Experiment gives LiI (Fm-3m) an ionisation energy of 7.3 eV (photoemission threshold). PBEsol+D3 gives the cubic LiI (110) surface (Fm-3m) (12.8 Å slab) a VBM depth below vacuum of 5.50 eV.

r²SCAN+rVV10 predicts that the orthorhombic ordered Hf0.2Ti0.8N (001) surface (Immm) (22.7 Å slab) (remark: doubtful: it includes the strain energy of another functional's geometry) has a specific surface energy of 3.24 J m-2.

DFT-PBEsol gives tetragonal CeNi2GaAs (I4mm) (remark: doubtful: the average over energy may be far from the value at the Fermi level itself, and can even change the other way) a density of states within about 0.4 eV of the Fermi energy of 1.804 states/eV per atom.

DFT-PBEsol predicts that monoclinic In2GaAsSb2 (Cm) has a mean atomic volume of 30.3 Å³/atom.

PET-OMAD-S (machine-learned potential) gives tetragonal ordered AlSb0.5As0.5 (P-4m2) a mean atomic volume of 25.9 Å³/atom.

PBE+D3(BJ) gives monoclinic ordered BiSbSe1.5Te1.5 (Cm) a formation energy from the elements of -0.25 eV per atom.

r²SCAN+D3(BJ)-ATM predicts that the (11-20) surface of CdZnSe2 (P3m1) (6.2 Å film) has a VBM depth below vacuum of 6.09 eV.

DFT-PBE gives the (010) surface of TiIrSi2 (P21/m) (4.0 Å film) a density of states within about 0.2 eV of the Fermi energy of 0.548 states/eV per atom.